AlBiC2Cd2Ti4 (P-3m1, trigonal) / r2SCAN+rVV10 / formation energy: -0.6 eV/atom